First-principles data

compound	space group	case	theory	remark	surface energy σ [J m-2]
hexagonal Ni2La	P6/mmm, #191	(0001) face, without spin polarization	PBE	-	1.3
KCu2Se2	I4/mmm	(001) surface	PBE	-	0.2
MgAgAs-type PbAuY	-	(100) face	r2SCAN	-	1.1
Na2Y8Au9	I4/mmm	(001) surface	r2SCAN+rVV10	-	0.3
orthorhombic PtNd	Cmcm, #63	(111) face	r2SCAN	-	1.0
cubic Au2CuZr	Fm-3m, #225	(210) face	r2SCAN	-	1.5
Ta2Au	Cmme	(001) surface	r2SCAN	-	1.1
rhombohedral RhH3F6	R-3, #148	(3-1-21) face	r2SCAN+rVV10	may be polar	0.6
orthorhombic Pd2LaSi	Pnma, #62	(211) face	r2SCAN	-	1.1
AlTaO4	Cmmm	(100) surface	r2SCAN+rVV10	-	0.8
hexagonal CuSrSi	P63/mmc, #194	(10-13) face	r2SCAN	-	1.0
tetragonal CdHgRh4Hf3	I4mm, #107	(001) face	r2SCAN+rVV10	-	0.9
tetragonal aluminium antimonate	I41md, #109	(110) face	r2SCAN	-	1.5
tetragonal Pd2Zr	I4/mmm, #139	(103) face	r2SCAN	-	1.8
tetragonal BiBa2	I4/mmm, #139	(110) face	r2SCAN+rVV10	perhaps lowered by a distortion	0.4
tetragonal ZnPt5P	P4/mmm, #123	(001) face, alternative termination	r2SCAN	-	1.6
monoclinic BiSbBr4Cl2	C2, #5	(11-1) face	optB86b-vdW	-	0.2
TiTc	Pm-3m	(210) surface	PBE	-	2.7
tetragonal Zr5Te4	I4/m, #87	(120) face	r2SCAN+rVV10	-	0.8
trigonal Y3NaC	P-3m1, #164	(0001) face	r2SCAN+rVV10	-	0.5
orthorhombic Al2CrMoB2	Amm2, #38	(001) face, without spin polarization	r2SCAN	-	1.8
tetragonal PtV9	P4/mmm, #123	(001) face	PBE	-	2.2
orthorhombic Nb8Ba3O13	Cmmm, #65	(010) face, alternative termination	r2SCAN+rVV10	-	1.5
hexagonal CuBaP	P63/mmc, #194	(10-12) face	PBE	-	0.6